DFT results

HSE06 predicts that Rh on Hf's site in HfZrO4 (Pc) (an ordered alloy, in its lowest form at each charge) (remark: the supercell may bias an open shell's anisotropy; not checked against measurements) has an ε(0/-1) − E$_{VBM}$ at ΔV/V = -1.5% (hydrostatic) of 1.951 eV, an ε(0/-1) − E$_{VBM}$ at ΔV/V = +1.5% (hydrostatic) of 1.885 eV, an ε(0/-1) − E$_{VBM}$ at -2% biaxial (001) strain of 1.924 eV, an ε(0/-1) − E$_{VBM}$ at +2% biaxial (001) strain of 1.912 eV, a CTL (0/-1) referenced to the valence band edge at -1% strain, uniaxial loading along [100] of 1.887 eV and a CTL (0/-1) referenced to the valence band edge at +1% strain, uniaxial loading along [100] of 1.944 eV.
r2SCAN+rVV10 gives a surface Al atom (bonded to 6 Ni and 4 Al, and to C of the adsorbate; 0.1 Å below the adsorbate-free surface's top heavy atom; one of 2 alike) beside intact adsorbed C2H2 on pristine NiAl (110) facet (at a coverage of 1.08/nm²) a shortest Al-Ni bond distance of 2.42 Å, a maximum bond distance r$_{max}$(Al–Ni) of 2.61 Å, a d$_{min}$(Al–Al) of 2.82 Å, an upper end of the Al–Al bond-length range of 2.91 Å and an Al(surface)-C(adsorbate) bond distance of 2.01 Å.
HSE06 on r2SCAN geometries predicts that a hydroxyl's H at interstitial H (charge -1; with two electrons trapped on metals) in In-Ga-Zn oxide (amorphous, 1:2:1 metal atomic ratio) (remark: such values missed their lab check, which had only other elements; a learned potential made the glass; some sites may ionize in a larger cell; most sites include a lasting rearrangement of the glass; most sites are probably less stable than at charge +1) has a mean magnitude of the ²H quadrupolar coupling constant C_Q over 16 sites of 0.243 MHz, a min abs(C_Q) for ²H over 16 sites of 0.172 MHz, a ²H nuclear quadrupole coupling constant C_Q (absolute value, maximum over 16 sites) of 0.304 MHz, a 1σ spread in the magnitude of C_Q(²H) across 16 sites of 0.052 MHz, a mean magnitude of the ²H quadrupolar coupling constant C_Q over the 3 sites whose O is bonded to 1 Ga and 1 Zn of 0.251 MHz and a mean magnitude of the ²H quadrupolar coupling constant C_Q over the 5 sites whose O is bonded to 1 In and 1 Ga of 0.220 MHz.
r2SCAN+rVV10//rev-vdW-DF2 gives the reaction AlCl3* → AlCl2* + Cl* on Ru(0001) (remark: the same calculation in rev-vdW-DF2 missed its lab check; it probably has a faster way to split; no saddle, as the path falls straight to the products; the top lies below the separated reactants or products) an energy of the highest point on the proposed path relative to the adsorbed reactant of -0.05 eV and a maximum energy along the proposed reaction path, relative to the gas-phase reactant of -2.73 eV.
harmonic transition-state theory on optB88-vdW//rev-vdW-DF2 predicts that the reaction CH3Br* → CH3* + Br* on Mo(110) (remark: the same calculation in rev-vdW-DF2 missed its lab check on barriers) has a log₁₀ of the forward rate constant k$_f$ (s⁻¹) at 200 °C of 10.1, a log₁₀ of the forward rate constant k$_f$ (s⁻¹) at 300 °C of 10.6, a log₁₀ of the forward rate constant k$_f$ (s⁻¹) at 400 °C of 10.9, a log10 of the backward rate constant in site⁻¹ s⁻¹ at 300 °C and unit coverages of -9.5 and a log10 of the probability of reaction per surface impingement from the gas at 300 °C of 0.0.
r2SCAN predicts that an In atom (with a share of the trapped electrons; neighbours O at 2.10, 2.21, 2.34 and 2.41 Å; nearest metal In at 2.98 Å; 2.09 Å from the defect) at an O vacancy holding one H (charge -1; as H on metal; the missing O was bonded to 2 Ga and 1 Zn; nearest metals In at 2.0 Å, In at 2.1 Å, In at 2.4 Å, Ga at 2.8 Å and Ga at 3.5 Å) in InGaZnO$_4$ (amorphous) (remark: not checked against measurements; a learned potential made the glass; it may ionize in a larger cell; metals trap two of the electrons, and in HSE06 such forms are almost never as stable as charge +1; without the cell's charged background, about 0.2 eV higher per unit of positive charge; with the core hole its sign may differ) has an initial-state In 1s core-level binding energy shift relative to the In average in the defect-free film of -0.09 eV and an initial-state ΔBE(In 1s) vs. the same atom without the defect of -0.17 eV.
r2SCAN + T-matrix and Boltzmann transport gives O-site S in argutite (germanium(IV) oxide) (neutral, defect concentration 1 × 10²⁰ cm⁻³) (remark: this method missed its lab check) a κ$_{lat}$ perpendicular to c at 300 K of 34.2 W/m-K and a phonon thermal conductivity parallel to the c-axis at T = 300 K of 57.1 W/m-K.
rev-vdW-DF2//r2SCAN+rVV10 gives initially bare Al(110), after adsorbing 2.2 H per nm² (0.90 nm² cell) (remark: r2SCAN+rVV10 missed its lab check on level shifts) a work function (WF) of 4.63 eV and a work function change upon surface modification of 0.37 eV.